Simulation summary

According to r2SCAN with HSE06 band edges, Ag vacancy in orthorhombic Ag2SO4 (space group Fddd) (remark: further charges may be stable) has a unpaired electrons (charge 0) of 1 and a unpaired electrons (charge -1) of 0.00. At the r2SCAN with HSE06 band edges level, Y-site Zr in Y$_2$(CN$_2$)$_3$ (yttrium cyanamide) (space group R-3c) shows a unpaired electrons (charge +1) of 0.00, a unpaired electrons (charge 0) of 1, a unpaired electrons (charge -1) of 0.00, a unpaired electrons (charge -2) of 1 and a unpaired electrons (charge -3) of 0.00. At the r2SCAN+rVV10 with HSE06 band edges level, a V_H center in C₉H₇AgN₂ (space group No. 4) (2a position with (x, y, z) = (0.45, 0.34, 0.78)) shows a unpaired electrons (charge 0) of 1 and a unpaired electrons (charge -1) of 0.00. According to r2SCAN with HSE06 band edges, O-site F in B1 O12 S3 Y1 (space group C2/c) (frac. coords [0.02, 0.11, 0.12], Wyckoff symbol 8f) has a unpaired electrons (charge +1) of 0.00, a unpaired electrons (charge 0) of 1 and a unpaired electrons (charge -1) of 0.00. According to r2SCAN with HSE06 band edges, Bi vacancy in Bi6Ti3TeO18 (space group P1) (site 1a at 0.28 0.48 0.61) has a unpaired electrons (charge +1) of 0.00, a unpaired electrons (charge 0) of 1, a unpaired electrons (charge -1) of 0.00 and a unpaired electrons (charge -3) of 0.00. According to r2SCAN with HSE06 band edges, Al on Zn's site in ZnSe2O5 (space group Pbcn) has a unpaired electrons (charge +1) of 0.00, a unpaired electrons (charge 0) of 1 and a unpaired electrons (charge -1) of 0.00. At the r2SCAN with HSE06 band edges level, O-site S in Bi$_2$O$_3$ (bismuth trioxide) (space group P2$_1$/c) (4e Wyckoff site, (x, y, z) = (0.07, 0.13, 0.82)) (remark: further charges may be stable) shows a unpaired electrons (charge +4) of 0.00, a unpaired electrons (charge +3) of 1, a unpaired electrons (charge +2) of 0.00 and a unpaired electrons (charge 0) of 0.00. According to r2SCAN with HSE06 band edges, O-site N in melilite-type Ba$_2$MgGe$_2$O$_7$ (2c (0, 0.5, 0.84)) has a unpaired electrons (charge +1) of 2, a unpaired electrons (charge 0) of 1 and a unpaired electrons (charge -1) of 0.00. According to r2SCAN with HSE06 band edges, Ti vacancy in BaSr3Ti4O12 (space group P4/mmm) (site 2h at 0.5 0.5 0.13) (remark: By its imaginary polar vibration the perfect crystal would distort at 0 K, and these numbers are for the undistorted form) has a unpaired electrons (charge +2) of 0.00, a unpaired electrons (charge +1) of 1, a unpaired electrons (charge 0) of 0.00 and a unpaired electrons (charge -4) of 0.00. According to r2SCAN with HSE06 band edges, Li on Zn's site in Mg2Zn3SeS4 (space group I-4m2) (site 4e at 0 0 0.41) has a unpaired electrons (charge +1) of 0.00, a unpaired electrons (charge 0) of 1 and a unpaired electrons (charge -1) of 0.00. At the r2SCAN with HSE06 band edges level, Al on Sn's site in SrSnF6 (space group Fm-3m) (remark: further charges may be stable) shows a unpaired electrons (charge 0) of 1 and a unpaired electrons (charge -1) of 0.00. At the r2SCAN+rVV10 with HSE06 band edges level, a vacant Al site in Ag1 Al1 Cd1 Te3 (space group Cm) (remark: further charges may be stable) shows a unpaired electrons (charge +1) of 0.00, a unpaired electrons (charge -1) of 2, a unpaired electrons (charge -2) of 1 and a unpaired electrons (charge -3) of 0.00. At the r2SCAN with HSE06 band edges level, Bi-site Fe in Bi1 O7 Y3 (space group P-1) (1b position, fractional coordinates 0, 0, 0.5) shows a unpaired electrons (charge +1) of 4, a unpaired electrons (charge 0) of 3, a unpaired electrons (charge -1) of 4, a unpaired electrons (charge -3) of 4 and a unpaired electrons (charge -4) of 5. At the r2SCAN with HSE06 band edges level, antisite Si on the N sublattice in Ca5 N6 Si2 (space group C2/m) (4i Wyckoff site with reduced coordinates (0.39, 0, 0.58)) shows a unpaired electrons (charge +3) of 0.00, a unpaired electrons (charge 0) of 1 and a unpaired electrons (charge -1) of 0.00. At the r2SCAN with HSE06 band edges level, Ca-site La in B2 Ca1 Ge1 O6 (space group R-3) shows a unpaired electrons (charge +1) of 0.00, a unpaired electrons (charge 0) of 1 and a unpaired electrons (charge -1) of 0.00. At the r2SCAN+rVV10 with HSE06 band edges level, interstitial H in 2H-MoSeS (space group P63mc) shows a unpaired electrons (charge +1) of 0.00, a unpaired electrons (charge 0) of 1 and a unpaired electrons (charge -1) of 0.00. At the r2SCAN with HSE06 band edges level, N on O's site in InGa7O12 (space group P-1) (site 2i at 0.46 0.19 0.97) shows a unpaired electrons (charge +1) of 2, a unpaired electrons (charge 0) of 1 and a unpaired electrons (charge -1) of 0.00. At the r2SCAN with HSE06 band edges level, interstitial Ga in AuGaS2 (space group Cc) shows a unpaired electrons (charge +2) of 1, a unpaired electrons (charge +1) of 0.00 and a unpaired electrons (charge -1) of 0.00. According to r2SCAN+rVV10 with HSE06 band edges, S vacancy in Cu2MgSiTe3S (space group Cm) has a unpaired electrons (charge 0) of 0.00, a unpaired electrons (charge -1) of 1 and a unpaired electrons (charge -2) of 0.00. At the r2SCAN with HSE06 band edges level, Sn-site In in Fe1 Pt1 Sn2 Ta2 (space group I-42d) shows a unpaired electrons (charge 0) of 1 and a unpaired electrons (charge -1) of 0.00. At the r2SCAN with HSE06 band edges level, O-site N in ordered Mg$_{0.5}$Hg$_{0.5}$O (space group R-3m) shows a unpaired electrons (charge +1) of 2, a unpaired electrons (charge 0) of 1 and a unpaired electrons (charge -1) of 0.00. According to r2SCAN+rVV10 with HSE06 band edges, Mg vacancy in Mg3ZnTe4 (space group P-43m) (remark: further charges may be stable) has a unpaired electrons (charge +3) of 1, a unpaired electrons (charge +2) of 0.00, a unpaired electrons (charge 0) of 0.00, a unpaired electrons (charge -1) of 1 and a unpaired electrons (charge -2) of 0.00. At the r2SCAN with HSE06 band edges level, N on O's site in normal spinel Mg2TiO4 (space group Fd-3m) shows a unpaired electrons (charge +1) of 2, a unpaired electrons (charge 0) of 1 and a unpaired electrons (charge -1) of 0.00. According to r2SCAN with HSE06 band edges, interstitial O in Ca1 Ge2 O5 (space group P-1) (remark: further charges may be stable) has a unpaired electrons (charge 0) of 0.00, a unpaired electrons (charge -1) of 1 and a unpaired electrons (charge -2) of 0.00.